DFT results

With r2SCAN+rVV10, we obtain for PdAg3 [I4/mmm] a volume of 16.3 Å³ per atom. With HSE03, we obtain for V2Co [I4/mcm] a volume of 12.2 Å³ per atom. Calculations on Al5P3NSb [R3m] with SevenNet-0 (machine-learned potential) yield a volume of 19.9 Å³ per atom. With PET-OMAD-S (machine-learned potential), we obtain for V5Si [Cmmm] (under 4.5 GPa pressure) a volume of 12.4 Å³ per atom. With PET-OMat-S (machine-learned potential), we obtain for AlBAs2 [P-4m2] (under uniaxial strain of +1.6% in the [001] direction) a volume of 18.7 Å³ per atom. Calculations on Si3C [P-4m2] with DFT (PBEsol) yield a volume of 14.5 Å³ per atom. With r2SCAN meta-GGA, we obtain for ZnBeSe2 [Pmc21] a volume of 19.9 Å³ per atom. Calculations on Ti5Ru3 [P4/mmm] with SCAN+rVV10 yield a volume of 14.8 Å³ per atom.